Simulation summary

- Ba$_4$Bi$_2$O (I4mm): strained cells' levels (r2SCAN, without spin-orbit coupling) holes' deformation potential 2.5 eV
- ordered Mg$_{0.25}$Cd$_{0.5}$Zn$_{0.25}$Te (I$\bar{4}$): strained cells' levels (r2SCAN, without spin-orbit coupling) holes' deformation potential 1.2 eV
- stannite-type CuZn$_2$InS$_4$: strained cells' levels (r2SCAN, without spin-orbit coupling) holes' deformation potential 1.2 eV
- CuInSnS$_4$ (Imma): strained cells' levels (r2SCAN, without spin-orbit coupling) holes' deformation potential 1.1 eV
- RaTa$_8$O$_{14}$ (Pbam): strained cells' levels (r2SCAN, without spin-orbit coupling) holes' deformation potential 1.4 eV
- Bi$_2$GeTe$_4$ (R$\bar{3}$m): strained cells' levels (r2SCAN, without spin-orbit coupling) holes' deformation potential 4.8 eV
- Al$_2$Se$_3$ (Cc): strained cells' levels (r2SCAN, without spin-orbit coupling) holes' deformation potential 1.3 eV
- ordered CuGa$_{0.5}$Al$_{0.5}$S$_2$ (I$\bar{4}$): strained cells' levels (r2SCAN, without spin-orbit coupling) holes' deformation potential 0.9 eV
- MgZn2S3 (Cmc21): strained cells' levels (r2SCAN, without spin-orbit coupling) holes' deformation potential 1.5 eV
- Ag$_2$CdGeTe$_4$ (I$\bar{4}$): strained cells' levels (r2SCAN, without spin-orbit coupling) holes' deformation potential 2.8 eV
- Zn$_3$SeS$_2$ (Cc): strained cells' levels (r2SCAN, without spin-orbit coupling) holes' deformation potential 1.9 eV
- Bi$_4$SnTe$_7$ (P$\bar{3}$m1): strained cells' levels (r2SCAN, without spin-orbit coupling) holes' deformation potential 5.1 eV
- Cd$_2$ZnS$_3$ (Cc): strained cells' levels (r2SCAN, without spin-orbit coupling) holes' deformation potential 1.8 eV
- Sc$_2$GeTe$_4$ (C2/m): strained cells' levels (r2SCAN, without spin-orbit coupling) holes' deformation potential 1.4 eV
- PS$_2$ (P2$_1$): strained cells' levels (r2SCAN, without spin-orbit coupling) holes' deformation potential 1.0 eV
- LaMg2ZnP3 (P63/mmc): strained cells' levels (r2SCAN, without spin-orbit coupling) holes' deformation potential 3.0 eV
- Sr3Ga2P4 (C2/c): strained cells' levels (r2SCAN, without spin-orbit coupling) holes' deformation potential 2.0 eV
- beta-AgGaO$_2$, temperature: 300, bands: hse06, carriers: holes, doping: 19: strained cells' levels (r2SCAN, without spin-orbit coupling) holes' deformation potential 3.1 eV
- Zn3Sn2O7 (Cmc21): strained cells' levels (r2SCAN, without spin-orbit coupling) holes' deformation potential 1.4 eV
- Ga2SiS (I-42d): strained cells' levels (r2SCAN, without spin-orbit coupling) holes' deformation potential 1.2 eV
- BaTe$_3$ (P$\bar{4}$2$_1$m): strained cells' levels (r2SCAN, without spin-orbit coupling) holes' deformation potential 1.7 eV
- AgZn$_2$GaS$_4$ (I$\bar{4}$), temperature: 600, bands: hse06, carriers: holes, doping: 19: strained cells' levels (r2SCAN, without spin-orbit coupling) holes' deformation potential 2.0 eV
- ordered Sn$_{0.2}$Ge$_{0.8}$Te$_{0.8}$Se$_{0.2}$ (R3m), temperature: 600, bands: hse06, carriers: holes, doping: 19: strained cells' levels (r2SCAN, without spin-orbit coupling) holes' deformation potential 4.0 eV
- BaCaSn (Pnma): strained cells' levels (r2SCAN, without spin-orbit coupling) holes' deformation potential 2.6 eV